Cu5Ga (Cmmm, orthorhombic), (001) in-plane biaxial strain of +2% by PBEsol (remark: without LO-TO splitting) => highest phonon wavenumber at q = 0 (without LO–TO splitting) 239 cm^-1
CuNb3O8 (C2/c, monoclinic) by MACE-MPA-0 (machine-learned potential) (remark: without LO-TO splitting) => highest phonon wavenumber at q = 0 (without LO–TO splitting) 794 cm^-1
Ti6Zn2C (P-62m, hexagonal) by HSE06 (remark: without LO-TO splitting) => highest phonon wavenumber at q = 0 (without LO–TO splitting) 627 cm^-1
IrRh7 (Fm-3m, cubic) by PET-OMat-S (machine-learned potential) (remark: without LO-TO splitting) => highest phonon wavenumber at q = 0 (without LO–TO splitting) 233 cm^-1
AgIn2BiI6 (R3) by AM05 (remark: without LO-TO splitting) => highest phonon wavenumber at q = 0 (without LO–TO splitting) 120 cm^-1
GeSi6C (R3m), +1.6% uniaxial strain along [1-100] by r2SCAN (remark: without LO-TO splitting) => highest phonon wavenumber at q = 0 (without LO–TO splitting) 742 cm^-1
tetragonal PbTiO3, [110]–[001] shear strain: +4.5% by r2SCAN (remark: without LO-TO splitting) => highest phonon wavenumber at q = 0 (without LO–TO splitting) 741 cm^-1 [measured: unstrained PbTiO3 (tetragonal, P4mm): highest zone-centre phonon = 794 cm⁻¹ (single crystal, A1(LO3) mode, Raman)]
stibnite Sb2S3, (001) in-plane biaxial strain of +4.5% by LDA (remark: without LO-TO splitting) => highest phonon wavenumber at q = 0 (without LO–TO splitting) 314 cm^-1
NbWS3Se (P3m1, trigonal) by rVV10 (remark: without LO-TO splitting) => highest phonon wavenumber at q = 0 (without LO–TO splitting) 388 cm^-1
Ta5Rh (P4/mmm, tetragonal), under biaxial strain of +2% in the (001) plane, other dimensions fixed by PET-OMat-S (machine-learned potential) (remark: without LO-TO splitting) => highest phonon wavenumber at q = 0 (without LO–TO splitting) 167 cm^-1
AgCuHgSnTe4 (I-4) by LDA (remark: without LO-TO splitting) => highest phonon wavenumber at q = 0 (without LO–TO splitting) 185 cm^-1
TlScF6 (R-3), +3.6% uniaxial strain along [0001], other dimensions held by r2SCAN (remark: without LO-TO splitting) => highest phonon wavenumber at q = 0 (without LO–TO splitting) 577 cm^-1
SiH3Br (Cmc21, orthorhombic), at 1 GPa by rVV10 (remark: without LO-TO splitting) => highest phonon wavenumber at q = 0 (without LO–TO splitting) 2246 cm^-1
CdAl4P4Te (R3m, rhombohedral), uniaxial [11-20] strain of +1% by SevenNet-0 (machine-learned potential) (remark: without LO-TO splitting) => highest phonon wavenumber at q = 0 (without LO–TO splitting) 411 cm^-1
Be4S3O (P-43m, cubic) by LDA (remark: without LO-TO splitting) => highest phonon wavenumber at q = 0 (without LO–TO splitting) 712 cm^-1
HfPdAl2 (P4/mmm) by PBEsol (remark: without LO-TO splitting) => highest phonon wavenumber at q = 0 (without LO–TO splitting) 328 cm^-1